First-principles data

Sr2Mg16Ag (space group R3m) | DFT-r2SCAN | maximum ρλ over the transport axes: 23.6 ×10⁻¹⁶ Ω m²
LaYSc2S4 (space group No. 10) | DFT-r2SCAN | maximum ρλ over the transport axes: 12.8 ×10⁻¹⁶ Ω m²
Fe6CoRh5 (space group No. 71) | DFT-r2SCAN | maximum ρλ over the transport axes: 12.0 ×10⁻¹⁶ Ω m² | degree of transport spin polarisation: 53 %
ZrTiCSe (space group No. 187) | DFT-r2SCAN | maximum ρλ over the transport axes: 59.4 ×10⁻¹⁶ Ω m²
PdCu2Ga8 (space group No. 12) | DFT-r2SCAN | maximum ρλ over the transport axes: 13.1 ×10⁻¹⁶ Ω m²
ordered Ta2.5Nb2.5Si3 (space group No. 8) | DFT-r2SCAN | maximum ρλ over the transport axes: 28.2 ×10⁻¹⁶ Ω m²
Sr2AgZn6Al (space group No. 12) | DFT-r2SCAN | maximum ρλ over the transport axes: 35.9 ×10⁻¹⁶ Ω m²
Hf3Fe5P4 (space group No. 6) | DFT-r2SCAN | maximum ρλ over the transport axes: 134 ×10⁻¹⁶ Ω m²
NiIrO4 (space group Cmmm) | r²SCAN+U | maximum ρλ over the transport axes: 101 ×10⁻¹⁶ Ω m²
Y6ZnSn2 (space group No. 189) | DFT-r2SCAN | maximum ρλ over the transport axes: 91.2 ×10⁻¹⁶ Ω m² | degree of transport spin polarisation: 58 %
ScMg4In5 (space group No. 123) | DFT-r2SCAN | maximum ρλ over the transport axes: 26.7 ×10⁻¹⁶ Ω m²
VCoRh2 (space group No. 123) | DFT-r2SCAN | maximum ρλ over the transport axes: 12.7 ×10⁻¹⁶ Ω m² | degree of transport spin polarisation: -42 %
LaMgIn2 (space group No. 123) | DFT-r2SCAN | maximum ρλ over the transport axes: 19.7 ×10⁻¹⁶ Ω m²
Zr2Co3Si4 (space group No. 64) | DFT-r2SCAN | maximum ρλ over the transport axes: 30.7 ×10⁻¹⁶ Ω m²
IrPd2Zn5 (space group No. 139) | DFT-r2SCAN | maximum ρλ over the transport axes: 14.8 ×10⁻¹⁶ Ω m²
CaNi3Si2 (space group No. 12) | DFT-r2SCAN | maximum ρλ over the transport axes: 22.9 ×10⁻¹⁶ Ω m²
Sr3BiO6 (space group R-3) | DFT-r2SCAN | maximum ρλ over the transport axes: 58.2 ×10⁻¹⁶ Ω m² | degree of transport spin polarisation: -100 %
Sc6MgAl5 (space group No. 65) | DFT-r2SCAN | maximum ρλ over the transport axes: 27.1 ×10⁻¹⁶ Ω m²
ordered Hf0.5Zr0.5As (space group No. 186) | DFT-r2SCAN | maximum ρλ over the transport axes: 41.1 ×10⁻¹⁶ Ω m²
Sr2Ir3AuSn4 (space group No. 115) | DFT-r2SCAN | maximum ρλ over the transport axes: 42.1 ×10⁻¹⁶ Ω m²
Ho5Sb3 (space group P63/mcm) | r²SCAN+rVV10 | maximum ρλ over the transport axes: 32.4 ×10⁻¹⁶ Ω m² | degree of transport spin polarisation: 12 %
YPt2GaSi (space group P4/nmm) | DFT-r2SCAN | maximum ρλ over the transport axes: 30.1 ×10⁻¹⁶ Ω m²
Sc6AsTe3Se2 (space group C2/m) | DFT-r2SCAN | maximum ρλ over the transport axes: 50.7 ×10⁻¹⁶ Ω m²
ScPSe3 (space group No. 148) | r²SCAN+rVV10 | maximum ρλ over the transport axes: 188 ×10⁻¹⁶ Ω m²